ZrTaSnSe6, two-dimensional structure by LDA => work function φ 5.58 eV
WMoN2 (space group P3m1), (11-20) surface, 8.7 Å film by PBEsol => work function φ 4.24 eV
rock-salt TiN (space group Fm-3m), (001) surface, 8.3 Å film by PBE => work function φ 2.81 eV [lab value: TiN (Fm-3m): work function = 4.5 eV (approximate value)]
Bi2Sb2SeTe5, substitutional tin on the antimony site in a sheet, 1 of 4 replaced by PBEsol (remark: doubtful) => work function φ 4.98 eV
orthorhombic NiSi (100) (space group #62), thickness t = 5.2 Å by PBEsol => work function φ 4.99 eV [lab value: NiSi (Pnma): work function = 4.82 eV]
omega-phase Ti (0001), thickness t = 13.0 Å by PBEsol => work function φ 3.75 eV [lab value: Ti (hcp, P63/mmc): work function = 4.45 eV ((0001) face)]
monoclinic Ni3Se4 (001), thickness t = 5.3 Å by PBEsol => work function φ 5.18 eV
Rb2OsBr6 (111) (space group #225), thickness t = 6.0 Å by r2SCAN => work function φ 5.11 eV
WGeSi (100) (space group #107), thickness t = 9.9 Å by LDA => work function φ 5.07 eV
TiNbSi4 (110) (space group #22), thickness t = 4.2 Å by PBE => work function φ 4.09 eV
VReSi4 (100) (space group #12), thickness t = 11.5 Å by PBEsol => work function φ 4.49 eV
WP, film with its surfaces parallel to the (100) planes, ~8 Å thick, outermost P replaced by Sb by PBEsol => work function φ 4.71 eV
HfSeTe (space group #156), two-dimensional structure, 1L nanosheet by vdW-DF-C09 => work function φ 4.87 eV
InBi (space group P4/nmm), (001) surface, 14.7 Å film by PBE => work function φ 4.29 eV
TiIrSi2 (space group P21/m), (010) surface, 4.0 Å film by r2SCAN => work function φ 4.92 eV
NbN (110) (space group #109), thickness t = 4.1 Å by PBE => work function φ 2.87 eV [lab value: NbN (phase not stated): work function = 3.92 eV]